Simulation summary

When B2 Mg1 O6 Sr2 in C2/m is calculated with r2SCAN+rVV10, the density is 4.29 g/cm³, the energy above competing phases is -35 meV/atom and the cohesive energy is 6.33 eV/atom.
When MgNi2Pt9 in P4/mmm is calculated with r2SCAN meta-GGA, the largest atomic moment is 1.03 μB, the magnetisation is 0.00 T, the size of the spin polarisation at Fermi level is 0.00 % and the lead of parallel spins over the best other order is -14 meV per magnetic atom.